Calculated properties

amorphous Ga-Zn oxide (Ga:Zn = 2:1), Zn atom (bonded to 4 O at 1.89 to 1.98 Å), defect-free, quenched sample 6 | DFT-r2SCAN (remark: such values missed their lab check; a learned potential made the glass) | nuclear quadrupole coupling constant C_Q of ⁶⁷Zn: 19.7 MHz | electric field gradient asymmetry parameter: 0.88
cubic MgO [Fm3̄m], Ga(Mg)–Hᵢ center, charge 0, C3v symmetry, atom: the defect's H, with 1 Ga and 3 Mg as neighbours | DFT-r2SCAN | Einstein frequency along the stiffest axis (all other atoms fixed): 2307 1/cm | Einstein wavenumber along the intermediate principal axis (all other atoms fixed): 1109 1/cm | Einstein wavenumber along the softest principal axis (all other atoms fixed): 1104 1/cm
HfO₂ + 6.25 at.% Ti (cation basis), orthorhombic Pbca, antipolar, Hf₃₀Ti₂O₆₄ SQS supercell, one configuration, matched to the polar phase's (001) plane at 0% biaxial strain, own lowest-energy orientation | HSE06 on r2SCAN+rVV10 geometries (remark: not checked against measurements) | theoretical energy gap (counting any defect levels): 4.70 eV
gas-phase abstraction Ru(PhEt)(chd) + F → Ru(cyclo[CH2CHCHCHCHCH])(PhEt) + HF, PhEt: ethylbenzene, chd: 1,3-cyclohexadiene | PW6B95-D3(BJ)//ωB97X-D3(BJ) (remark: the same calculation in ωB97M-V missed its lab check on activation energies) | doublet TS enthalpy relative to isolated reactants (T = 298 K): -175.1 kJ mol⁻¹
gaseous GaCl3(AsH3), name: (arsine)trichlorogallium | G0W0@ωB97X-D3(BJ)//ωB97X-D3(BJ) (remark: not checked against measurements) | BE of occupied level 8 (levels counted from the highest, degeneracies grouped): 24.2 eV | BE of occupied level 9 (levels counted from the highest, degeneracies grouped): 25.0 eV | BE of occupied level 10 (levels counted from the highest, degeneracies grouped): 27.3 eV | BE of occupied level 11 (levels counted from the highest, degeneracies grouped): 27.4 eV
amorphous indium gallium oxide with an atomic In:Ga ratio of 3:1, In atom (bonded to 6 O; 3.57 Å from the defect) at an O vacancy holding two H (charge 0; as two H on metals; the missing O was bonded to 2 In and 2 Ga; nearest metals Ga at 1.8 Å, In at 2.3 Å, Ga at 2.5 Å, In at 2.6 Å and Ga at 3.5 Å) | HSE06 on r2SCAN geometries (remark: such values missed their lab check, which had only other elements; a learned potential made the glass) | ¹¹⁵In NMR quadrupolar coupling parameter C_Q: 204 MHz
h-BN [P6₃/mmc], N(B), net magnetization 0 μB (q = 0), 1 μB (q = -1) | DFT-r2SCAN (remark: the same atoms are lower as another defect; other motions may carry the capture; one vibration describes it poorly; from an extrapolated curve; such barriers missed their lab check, and real ones can be far lower) | ΔE_b for h⁺ capture (Marcus), initial charge state -1: 0.78 eV
SnF₄(001), reaction Sn(tfac)* + F* + Htfac(g) → Sn(tfac)2* + HF(g) (tfac = trifluoroacetylacetonate) at a top Sn atom (originally bonded to 6 F), simulation cell with a 1.65 nm² cross-section parallel to the surface | HSE06-D3(BJ)//r2SCAN+rVV10 (remark: not checked against measurements) | ΔE_uptake of the ligand: 0.28 eV
diamond cubic Si [Fd3̄m], Li(Si), q = -1, spin state 2S = 2 | HSE06 (partly with r2SCAN force constants) + T-matrix (remark: not checked against measurements; leaves out scattering by the defect's spin or reorientation; rough, as its electronic state depends on the k-points; rough, as an atom is too loosely held to be harmonic) | first (lowest) phonon-scattering resonance frequency, from phase shifts, whether sharp or broad: 0.93 THz
gas-phase oxygen transfer Ru(CH3)Cp(CO) + N2O → RuO(CH3)Cp(CO) + N2 | PW6B95-D3(BJ) on a saddle from the learned potential OrbMol-v2 (remark: not checked against measurements; DFT didn't confirm this saddle; a far lower saddle may exist) | E(TS2) − E(separated reactants), triplet path, step 2 of 2: 61.4 kJ mol⁻¹
wurtzite AlN, Be(Al)–Hf(Al) center, charge -1, spin 1/2, about C1 symmetry, nucleus: Al with 4 N at 1.87 to 1.90 Å, 5.41 Å from the atom with the most spin | DFT-HSE06 (remark: the isotropic part lacks core polarization) | principal ²⁷Al hyperfine coupling of smallest magnitude: 19.0 MHz | aluminum-27 A-tensor principal value ranked second by magnitude: 19.1 MHz | largest-magnitude principal value of the ²⁷Al hyperfine tensor: 21.8 MHz
[VCl₅(H₂O)]⁻ dissolved in water, oct., spin mult. 2 | B3LYP-D4/C-PCM with no outer waters | O–H bond length of the H with the most positive partial charge: 0.972 Å | vibrational zero-point energy: 81.1 kJ mol⁻¹ | ligancy of V: 6
α-cristobalite SiO₂(101) with a single-silanol density of 4.9 nm⁻², band of the O-H stretch of hydrogen-bonded OH bonded to Si (one mode per cell) at the reacting site after the step Hf-O-H* + TiCl4 → Hf-O-TiCl3* + HCl (earlier: HfCl4 binds at O-H and loses Cl as HCl, then H2O replaces the grafted group's Cl with OH, releasing HCl (three times)), cell covering 1.6 square nanometres | DFT-PBEsol (remark: not checked against measurements; the product may have lower forms) | infrared intensity I_⊥ (per cell, field perpendicular to the surface plane): 170 km/mol
Re monomer on Ta(110) | r2SCAN+rVV10 | shortest adatom–Ta bond length at the global-minimum site: 2.44 Å | height above the topmost atom of the clean surface at the most stable adsorption site: 1.65 Å | Bader charge at the preferred adsorption site: -1.03 e | abs(μ_spin) on the adatom (Hirshfeld, lowest site): 0.00 μB
monoclinic HfO₂, Nb(Hf)–Sn(Hf) center, charge -2, spin 1/2, about C1 symmetry, nucleus: Sn with 3 O at 2.15 to 2.25 Å, part of the defect, 3.22 Å from the atom with the most spin | PBEsol on HSE06 geometries | atomic spin population (Voronoi partitioning): -0.004 electrons
initially unpassivated rhodium (111) surface with bromine adsorbed to an areal density of 16.1 atoms/nm², reaction Br(g) → Br(surface), simulation cell with a 0.75 nm² cross-section parallel to the surface | RPBE//r2SCAN+rVV10 (remark: r2SCAN+rVV10 missed its lab check; a rebuilt layer, which a real surface needn't reach; r2SCAN+rVV10's magnetism here may be an artefact) | mean ΔE_rxn from zero up to this coverage: -1.69 eV
reaction Rh(CH2CHCH2)* → Rh* + CH2CHCH2* on Si-terminated MnP-type RhSi(011) (axes b < a < c) precovered with 15.2 Si per nm², 1.58 nm² of surface per periodic cell | RPBE//rev-vdW-DF2 (remark: the saddle has no imaginary mode on a rigid slab; the surface itself rearranges; the clean surface's value is doubtful) | ΔE_TS relative to the clean surface (gas-phase reference for both): -1.42 eV
adsorbate-free rutile-type GeO₂(110), ordered monolayer of C6H6O (R-OH → RO* + H*, R = phenyl, H* on a surface anion) | rev-vdW-DF2 (remark: not checked against measurements; sensitive to the slab's thickness; a small difference, which magnifies errors; at one density or more, protons moved, so the layer isn't quite the equation's product) | grafting energy per additional molecule between grafting densities of 3.74 and 4.20 nm⁻² (negative = favourable): -1.1 eV
[Hf(C₄H₃O₅)(OH)₃]²⁻(aq), distorted octahedral, singlet, ligand bound by 1 alcohol O and 2 carboxyl O; ligand, in any protonation state: L-malate | B3LYP-D4/C-PCM with no outer waters | O–H bond length of the H with the most positive partial charge: 0.967 Å | vibrational zero-point energy: 291.7 kJ mol⁻¹ | ligancy of Hf: 6
third transition state in the aqueous cleavage of the Si-N bond of Si(NHSiH3)(NH2)2-NHSiH3 (a cluster model of silicon nitride) by H3PO4 with H3O⁺, 3 further explicit waters, etchant at 1 mol/L, its parts already together, associative path; at this point: H transfer | B3LYP-D4/C-PCM | interatomic distance r(Si-N) for the bond to the departing group: 2.003 Å | magnitude of the imaginary frequency ν‡: 787 1/cm
gaseous ReOF2, name: difluorooxorhenium | binary-encounter-Bethe (BEB) theory on G0W0 levels//ωB97X-D3(BJ) (remark: not checked against measurements) | peak total electron-impact ionisation cross-section: 8.67 Å² | electron energy at the peak of the ionisation cross section: 97 eV
pristine Mo(110), Zn atom (in CH3Zn; bonded to C, and to 3 Mo of the surface) of reacted ZnMe2 (split into CH3Zn (on Mo) and CH3 (on Mo)), surface concentration Γ = 0.89 nm⁻² | PBEsol ΔSCF on r2SCAN+rVV10 geometries (remark: not checked against measurements; other products may be lower) | core-level Zn 2p3/2 binding-energy shift (relative to Zn bonded to 2 C in gaseous ZnMe2, after adding the adsorbate-free surface's work function): -2.97 eV
uncovered amorphous Al₂O₃ surface, reaction AlCl3(PMe3)* + PMe3(g) → AlCl3(PMe3)2* at a top Al atom (originally bonded to 3 O), simulation cell with a 1.11 nm² cross-section parallel to the surface | HSE06-D3(BJ)//r2SCAN+rVV10 (remark: not checked against measurements; a state may be metastable; crowded by its periodic images; one patch of a glass that a learned potential made) | ΔE_uptake of the ligand: -0.41 eV
amorphous indium zinc oxide with an atomic In:Zn ratio of 5:1, In atom (with a share of the trapped electrons; neighbours O at 2.11, 2.11, 2.14 and 2.18 Å; nearest metal Zn at 2.91 Å; 4.38 Å from the defect) at interstitial H (charge -1; as a hydroxyl; nearest metals Zn at 2.5 Å, Zn at 2.7 Å, In at 2.8 Å, In at 2.8 Å and In at 2.9 Å) | DFT-r2SCAN (remark: such values missed their lab check, which had only other elements; a learned potential made the glass; it may ionize in a larger cell; metals trap two of the electrons, and in HSE06 such forms are almost never as stable as charge +1) | ¹¹⁵In NMR quadrupolar coupling parameter C_Q: 120 MHz | electric field gradient asymmetry parameter: 0.33
single Rh_Si substitutional defect in the first atomic layer of tetragonal MoSi₂(110) with mixed Mo/Si termination | rev-vdW-DF2 (remark: this method missed its lab check on pure metals) | substitutional energy of Rh at the Si site (μ_Rh and μ_Si from the pure solids): -0.35 eV | E_seg (vs. equivalent site 4.5 Å deep, negative when this site is preferred): -2.80 eV
Ti(CH₃)Cl₃* dissociation to Ti(CH₃)Cl₂* + Cl* over Ti-precovered (17.6 nm⁻²), Si-terminated C54-TiSi₂(111), 1.36 nm² of surface per periodic cell | rev-vdW-DF2 (remark: this method missed its lab check on clean surfaces' barriers; the program warned about an electronic state) | transition-state level on the energy profile, with the gas-phase reactant as zero: -5.32 eV
Sn interstitial in a-W₂N, starting positions at the largest voids, after relaxation, mean over sites | DFT-r2SCAN (remark: this method missed its lab check; a learned potential made the glass; an estimate, as the glass settled further at some sites; a lower path may be missing; the glass settled further at some sites; single hops understate the barrier to diffusion) | solution energy at the easiest hop's saddle against bulk Sn: 4.19 eV
gaseous AlMe(nPr), name: methyl(propyl)aluminium | binary-encounter-Bethe (BEB) theory on G0W0 levels//ωB97X-D3(BJ) (remark: not checked against measurements) | electron energy at the peak of the ionisation cross section: 65 eV
an O vacancy with added 2 F near the interface of amorphous SiO2 on amorphous InGaZnO4, 1.3 Å into the amorphous InGaZnO4 from interface 1 | DFT-HSE06 (remark: one site in one model; a lower structure may be missing; its depth differs with its charge; not checked against measurements) | E_B (bound if positive) relative to 2 separate interstitial F atoms at 5.1 Å in a-InGaZnO₄, for E_F = E_VBM(a-InGaZnO₄): 2.33 eV | interstitial-F binding energy (positive if bound) relative to 2 separate F_i 5.1 Å into amorphous InGaZnO₄, Fermi energy at the a-InGaZnO₄ gap center: 2.33 eV
low-k OSG Si-O scission by 2 HF (aqueous, cluster model Si(CH₃)₂(OH)-OSi(OH)₃), 3 additional explicit water molecules, 1 M preassociated etchant, associative pathway | PBE0-D3(BJ)/SMD//B3LYP-D4 (remark: this method missed its lab check) | G(reactant complex) − G(separated reactants) at 25 °C: 8.6 kJ mol⁻¹ | Gibbs energy of activation Δ‡G for TS1 measured from the isolated reactants (formation of the Si-F bond, 25 °C): 68.4 kJ mol⁻¹ | ΔG(separated reactants → intermediate adduct) at 25 °C: 47.7 kJ mol⁻¹ | ΔG‡ of TS2 (Si–O scission with 2 H transfers, 25 °C) measured from the separated reactants: 66.6 kJ mol⁻¹ | relative free energy of the product complex (PC) at 25 °C, with the sum of the isolated reactants set to zero: 10.5 kJ mol⁻¹
Zn₂SnO₄ (P₄₁₂₂) doped with 1.5×10^21 cm^-3 Cl on O sites (3.12% substitution), neutral dopants in a periodic cell, adjacent to 3 Zn and 1 Sn, pure-host r2SCAN lattice, point group 1 at the site, spin-orbit coupling excluded | TASK on r2SCAN geometries (remark: not checked against measurements) | energy of the lowest VBM-derived level in the doped crystal relative to the undoped VBM: -0.152 eV | spectral weight (SW) of the lowest of the levels split from the top of the valence band: 15 % | doping shift ΔE_v of the second-lowest-energy component of the split VB edge: -0.067 eV | VBM spectral weight (second split component from the bottom): 39 % | doping shift of the third-lowest level of the split valence-band edge: 0.013 eV | share of spectral weight in the third-lowest sublevel of the split VBM: 34 %
B3 AlAs, C(As), charge -1, Td symmetry, local vibrational mode: the 3rd highest of 4, mostly of atoms other than the defect's C, degenerate, in a phonon gap | HSE06 at r2SCAN's lattice (remark: its lab check passed, but had no case like this) | harmonic frequency calculated in the 64-atom host supercell with one k-point: 290 1/cm